DFT-r2SCAN gives hexagonal Mn4ZnInC2 (P-6m2) an EFG tensor eigenvalue V_zz for Zn of -5.93 ×10²¹ V/m², a η of the EFG at Zn of 0.00, a magnitude of C_Q(Zn) of 17.5 MHz, a highest ν_NQR(Zn) of 5.24 MHz, an EFG tensor eigenvalue V_zz for In of -13.2 ×10²¹ V/m² and a η of the EFG at In of 0.00.